Calculated properties

Li2TaNbO6 (lithium tantalum niobium oxide) [I4mm]
functional: DFT (PBEsol)
remark: doubtful: the cell and its end members may not have kept one structure
enthalpy of mixing ΔH_mix from the P4mm end members LiNbO3 and LiTaO3: 1.958 meV per atom